crystal  symmetry  system  functional  remark  result
Ru6BSi2  P-62m  -  AM05  -  calculated VBM–CBM gap 0.00 eV
Na3GaI4  I4/mmm  +1.5% uniaxial strain along [110]  TASK  -  calculated VBM–CBM gap 3.17 eV
Ti-Au-In compound Ti3AuIn2  P4/mmm, No. 123  +1.5% (001) biaxial strain  PBEsol  -  mean atomic volume 18.0 Å3/atom
Bi3SbV4O16  P2  -0.8% biaxial strain in the (100) plane  r²SCAN  -  first-shell V bond distance (max.) 1.806 Å; strain perpendicular to the (100) plane 0.614 %
Cu2CdSnSe3Te  Amm2, No. 38  -  BEEF-vdW  doubtful: it includes the strain energy of another functional's geometry  formation energy from the elements -0.30 eV atom⁻¹
lead tin telluride (Pb5Sn2Te7)  Immm, No. 71  ordered Immm structure with 43% unlike-atom pairs  GFN1-xTB (tight binding)  -  energy relative to the Immm ordering with 48% unlike pairs 6.257 meV atom⁻¹
In2SnGeS4  P2/m, No. 10  -  r²SCAN  -  mean atomic volume 22.2 Å3/atom
Fe2Si8As3P5  P1, No. 1  ordered P1 structure with 47% unlike-atom pairs  MS0  -  calculated direct band gap 1.496 eV
tungsten tantalum molybdenum carbide (WTa2Mo2C5)  R3m, No. 160  -  PET-OMAD-S (machine-learned potential)  -  bulk modulus K 325 GPa
zirconium sulfide (Zr2S)  P63/mmc, No. 194  at 10 GPa  PBEsol  -  mean atomic volume 18.4 Å3/atom
Rb2ScSbSe4  P2/m  -  SevenNet-0 (machine-learned potential)  -  frequency of the lowest Γ-point optical mode (negative values denote imaginary frequencies) -32.95 cm⁻¹
lithium cadmium indium selenide (LiCdInSe3)  Cm, No. 8  +3% (010) biaxial strain  HSEsol  -  calculated VBM–CBM gap 1.73 eV
LiAuH2S2  Pm, No. 6  -  PBEsol  -  electron band mass 0.23 m₀
C12H4F4Cl2Se2  P-1, No. 2  [010] axis strained uniaxially by -1%  HSE06+D3  -  mean atomic volume 14.0 Å3/atom
In2Al2P3Sb  R3m, No. 160  -  MS-B86bl  -  near-Fermi-level density of states (DOS, window half-width ≈ 0.2 eV) 0.055 states/eV per atom
Mn2Sn  P-62m  spins alternating (0001) planes  PBEsol  -  near-Fermi-level density of states (DOS, window half-width ≈ 0.2 eV) 0.926 states/eV per atom; spin polarisation near the Fermi level 28.13 %; largest atomic spin magnetic moment 3.168 μB; E − EFM (FM-initialized reference) 15.07 meV per Mn atom
C10H8I2N2Pd  C2/c, No. 15  -  r2SCAN+rVV10  -  avg. NN distance at the Pd site (2 neighbors) 2.071 Å
Nb-Fe-Al compound NbFe2Al  P4/mmm, No. 123  -  MGGAC  -  calculated VBM–CBM gap 0.00 eV
Hf2VS6  R-3  at 1 GPa  r2SCAN+D3(BJ)  -  length of lattice vector a 6.063 Å; c-axis length 16.96 Å; ρ_calc 5.538 g/cm³; mean nearest-neighbour distance 2.427 Å; shortest Hf nearest-neighbour distance 2.511 Å; first-shell Hf bond distance (max.) 2.513 Å
Mg-Y-Ni compound MgY2Ni9  R3m, No. 160  -  HSE06  -  calculated VBM–CBM gap 0.00 eV
SnHg2Be3Se6  C2  -  r²SCAN  -  ρ_calc 5.269 g/cm³; mean nearest-neighbour distance 2.280 Å; length of lattice vector a 6.007 Å; lattice constant b 15.60 Å; c-axis length 7.041 Å; β angle of the conventional unit cell 102.8 deg
BaCuO6I  P312, No. 149  -  WC  -  near-Fermi-level density of states (DOS, window half-width ≈ 0.4 eV) 0.547 states/eV per atom
In6GaAlN8  P3m1  +2.4% biaxial strain in the (0001) plane  PBEsol  doubtful: the gap is so narrow that the bands may be inverted  direction-averaged hole mass mh (harmonic mean) 0.427 m₀
Er-Zr-Co compound ErZrCo2  Fm-3m, No. 225  -  HSE06  doubtful: it includes the strain energy of another functional's geometry  relative total energy (P4/mmm phase taken as zero) 49.85 meV atom⁻¹